| compound | case | theory | remark | result |
|---|---|---|---|---|
| amorphous Ga-Zn-O with Ga:Zn = 1:1 | Ga atom (neighbours O at 1.79, 1.84 and 1.89 Å; H at 1.70 Å; nearest metal Zn at 2.90 Å; 1.7 Å from the defect) at an O vacancy holding one H (charge 0; as H on metal; the missing O was bonded to 2 Ga and 2 Zn; nearest metals Zn at 1.9 Å, Ga at 2.1 Å, Ga at 2.1 Å, Zn at 2.3 Å and Zn at 3.2 Å) | HSE06 on r2SCAN geometries | not checked against measurements; a learned potential made the glass; this method's Ga and In couplings were 30 to 70% too small in two measured radicals; the isotropic part lacks core polarization; this form is never the stable one in HSE06 | Fermi contact term of the ⁶⁹Ga nucleus 28.0 MHz; principal value of A(⁶⁹Ga) with the smallest magnitude 25.2 MHz; principal value of A(⁶⁹Ga) with the second-largest magnitude 25.7 MHz; ⁶⁹Ga HFC tensor principal value of greatest magnitude 33.2 MHz |
| amorphous In-Ga oxide (In:Ga = 1:5) | Ga atom (neighbours O at 1.82, 1.89 and 1.91 Å; nearest metal Ga at 2.89 Å; 1.87 Å from the defect) with the most spin in its sphere at an O vacancy (charge +1; the missing O was bonded to 4 Ga; nearest metals Ga at 1.9 Å, Ga at 2.1 Å, Ga at 2.4 Å, Ga at 2.4 Å and Ga at 3.2 Å) | DFT (r2SCAN) | not checked against measurements; a learned potential made the glass; this method's Ga and In couplings were 30 to 70% too small in two measured radicals; the isotropic part lacks core polarization; this form is never the stable one in HSE06 | Fermi contact term of the ⁶⁹Ga nucleus 2501 MHz; principal value of A(⁶⁹Ga) with the smallest magnitude 2428 MHz; principal value of A(⁶⁹Ga) with the second-largest magnitude 2431 MHz; ⁶⁹Ga HFC tensor principal value of greatest magnitude 2644 MHz |
| amorphous Ga-Zn-O with Ga:Zn = 1:5 | Ga atom (neighbours O at 1.84, 1.90 and 1.92 Å; H at 1.57 Å; nearest metal Zn at 2.81 Å; 1.57 Å from the defect) at an O vacancy holding one H (charge 0; as H on metal; the missing O was bonded to 1 Ga and 2 Zn; nearest metals Ga at 1.6 Å, Zn at 2.1 Å, Zn at 2.9 Å, Zn at 3.1 Å and Zn at 3.5 Å) | HSE06 on r2SCAN geometries | not checked against measurements; a learned potential made the glass; this method's Ga and In couplings were 30 to 70% too small in two measured radicals; the isotropic part lacks core polarization; this form is never the stable one in HSE06 | Fermi contact term of the ⁶⁹Ga nucleus 13.8 MHz; principal value of A(⁶⁹Ga) with the smallest magnitude 10.4 MHz; principal value of A(⁶⁹Ga) with the second-largest magnitude 10.7 MHz; ⁶⁹Ga HFC tensor principal value of greatest magnitude 20.2 MHz |
| Ga$_{2}$O$_{3}$ with an amorphous structure | Ga atom (neighbours O at 1.84, 1.85, 1.86 and 1.95 Å; nearest metal Ga at 2.94 Å; 2.07 Å from the defect) at an O vacancy (charge +1; the missing O was bonded to 4 Ga; nearest metals Ga at 1.7 Å, Ga at 2.1 Å, Ga at 2.2 Å, Ga at 2.3 Å and Ga at 3.3 Å) | LAK on r2SCAN geometries | not checked against measurements; a learned potential made the glass; the isotropic part lacks core polarization; this form is never the stable one in HSE06 | Fermi contact term of the ⁶⁹Ga nucleus 97.0 MHz; principal value of A(⁶⁹Ga) with the smallest magnitude 84.0 MHz; principal value of A(⁶⁹Ga) with the second-largest magnitude 86.0 MHz; ⁶⁹Ga HFC tensor principal value of greatest magnitude 122 MHz |
| amorphous In-Ga-O with In:Ga = 1:2 | Ga atom (neighbours O at 1.80, 1.86 and 1.89 Å; nearest metal Ga at 2.92 Å; 1.84 Å from the defect) with the most spin in its sphere at an O vacancy (charge +1; the missing O was bonded to 1 In and 3 Ga; nearest metals Ga at 1.8 Å, Ga at 1.8 Å, Ga at 2.3 Å, In at 2.8 Å and Ga at 3.1 Å) | DFT (r2SCAN) | not checked against measurements; a learned potential made the glass; this method's Ga and In couplings were 30 to 70% too small in two measured radicals; the isotropic part lacks core polarization; this form is never the stable one in HSE06 | Fermi contact term of the ⁶⁹Ga nucleus 2123 MHz; principal value of A(⁶⁹Ga) with the smallest magnitude 2051 MHz; principal value of A(⁶⁹Ga) with the second-largest magnitude 2053 MHz; ⁶⁹Ga HFC tensor principal value of greatest magnitude 2266 MHz |
| amorphous In-Ga-Zn oxide (In:Ga:Zn = 1:4:1) | Ga atom (neighbours O at 1.85, 1.86 and 1.88 Å; nearest metal Ga at 2.92 Å; 1.64 Å from the defect) with the most spin in its sphere at an O vacancy (charge +1; the missing O was bonded to 3 Ga; nearest metals Ga at 1.6 Å, Ga at 1.8 Å, Ga at 2.4 Å, Ga at 3.6 Å and Ga at 3.7 Å) | DFT (r2SCAN) | not checked against measurements; a learned potential made the glass; this method's Ga and In couplings were 30 to 70% too small in two measured radicals; the isotropic part lacks core polarization; this form is never the stable one in HSE06 | Fermi contact term of the ⁶⁹Ga nucleus 1343 MHz; principal value of A(⁶⁹Ga) with the smallest magnitude 1281 MHz; principal value of A(⁶⁹Ga) with the second-largest magnitude 1287 MHz; ⁶⁹Ga HFC tensor principal value of greatest magnitude 1461 MHz |
| amorphous Ga-Zn-O with Ga:Zn = 5:1 | Ga atom (neighbours O at 1.84, 1.86 and 1.97 Å; nearest metal Zn at 3.02 Å; 1.81 Å from the defect) with the most spin in its sphere at an O vacancy (charge +1; the missing O was bonded to 2 Ga and 1 Zn; nearest metals Ga at 1.8 Å, Zn at 2.0 Å, Ga at 2.7 Å, Ga at 3.2 Å and Ga at 3.7 Å) | DFT (r2SCAN) | not checked against measurements; a learned potential made the glass; this method's Ga and In couplings were 30 to 70% too small in two measured radicals; the isotropic part lacks core polarization; this form is never the stable one in HSE06 | Fermi contact term of the ⁶⁹Ga nucleus 2603 MHz; principal value of A(⁶⁹Ga) with the smallest magnitude 2535 MHz; principal value of A(⁶⁹Ga) with the second-largest magnitude 2538 MHz; ⁶⁹Ga HFC tensor principal value of greatest magnitude 2737 MHz |
| amorphous mixed oxide of indium, gallium and zinc in the atomic proportions 1:1:4 | metal with the most spin at an O vacancy (charge +1) | HSE06 on r2SCAN geometries | not checked against measurements; a learned potential made the glass; this method's Ga and In couplings were 30 to 70% too small in two measured radicals; the isotropic part lacks core polarization; such forms are almost never the stable ones; some sites may ionize in a larger cell | isotropic ⁶⁹Ga hyperfine coupling (mean over 9 sites where that is Ga) 1704 MHz; isotropic ⁶⁹Ga hyperfine coupling (lowest of 9 sites where that is Ga) 997 MHz; isotropic ⁶⁹Ga hyperfine coupling (highest of 9 sites where that is Ga) 2468 MHz; scatter (1σ) of the isotropic ⁶⁹Ga hyperfine coupling (over 9 sites where that is Ga) 443 MHz |
| amorphous InGaZnO4 | Ga atom (neighbours O at 1.82, 1.85, 1.86 and 1.93 Å; nearest metal Zn at 2.88 Å; 4.16 Å from the defect) at an O vacancy (charge +1; the missing O was bonded to 2 In and 1 Ga; nearest metals Ga at 1.9 Å, In at 2.1 Å, In at 3.0 Å, Ga at 3.7 Å and Ga at 3.7 Å) | HSE06 on r2SCAN geometries | not checked against measurements; a learned potential made the glass; it may ionize in a larger cell; this method's Ga and In couplings were 30 to 70% too small in two measured radicals; the isotropic part lacks core polarization; this form is never the stable one in HSE06 | Fermi contact term of the ⁶⁹Ga nucleus 155 MHz; principal value of A(⁶⁹Ga) with the smallest magnitude 150 MHz; principal value of A(⁶⁹Ga) with the second-largest magnitude 151 MHz; ⁶⁹Ga HFC tensor principal value of greatest magnitude 165 MHz |
| amorphous mixed oxide of indium, gallium and zinc in the atomic proportions 2:3:1 | Ga atom (neighbours O at 1.82, 1.84, 1.88 and 1.88 Å; nearest metal Zn at 3.01 Å; 2.92 Å from the defect) at interstitial H (charge 0; as H on metal; nearest metals Zn at 1.8 Å, Ga at 2.6 Å, Ga at 2.7 Å, Ga at 2.9 Å and Zn at 3.1 Å) | HSE06 on r2SCAN geometries | a learned potential made the glass; this method's Ga and In couplings were 30 to 70% too small in two measured radicals; the isotropic part lacks core polarization; this form is never the stable one in HSE06 | Fermi contact term of the ⁶⁹Ga nucleus -22.5 MHz; principal value of A(⁶⁹Ga) with the smallest magnitude -22.0 MHz; principal value of A(⁶⁹Ga) with the second-largest magnitude -22.3 MHz; ⁶⁹Ga HFC tensor principal value of greatest magnitude -23.0 MHz |
| amorphous In-Ga-Zn oxide (In:Ga:Zn = 1:1:2) | Ga atom (neighbours O at 1.81, 1.85, 1.88 and 1.94 Å; nearest metal Zn at 2.82 Å; 2.52 Å from the defect) at interstitial H (charge 0; as H on metal; nearest metals Zn at 1.8 Å, Zn at 1.8 Å, Ga at 2.5 Å, Zn at 2.9 Å and Zn at 3.0 Å) | DFT (r2SCAN) | a learned potential made the glass; the structure isn't a minimum in HSE06; this method's Ga and In couplings were 30 to 70% too small in two measured radicals; the isotropic part lacks core polarization; this form is never the stable one in HSE06 | Fermi contact term of the ⁶⁹Ga nucleus -41.2 MHz; principal value of A(⁶⁹Ga) with the smallest magnitude -39.8 MHz; principal value of A(⁶⁹Ga) with the second-largest magnitude -40.5 MHz; ⁶⁹Ga HFC tensor principal value of greatest magnitude -43.1 MHz |
| amorphous mixed oxide of indium, gallium and zinc in the atomic proportions 1:2:1 | metal with the most spin at an O vacancy (charge +1) | HSE06 on r2SCAN geometries | not checked against measurements; a learned potential made the glass; this method's Ga and In couplings were 30 to 70% too small in two measured radicals; the isotropic part lacks core polarization; such forms are almost never the stable ones; some sites aren't minima in HSE06 | isotropic ⁶⁹Ga hyperfine coupling (mean over 24 sites where that is Ga) 2103 MHz; isotropic ⁶⁹Ga hyperfine coupling (lowest of 24 sites where that is Ga) 757 MHz; isotropic ⁶⁹Ga hyperfine coupling (highest of 24 sites where that is Ga) 4026 MHz; scatter (1σ) of the isotropic ⁶⁹Ga hyperfine coupling (over 24 sites where that is Ga) 1011 MHz |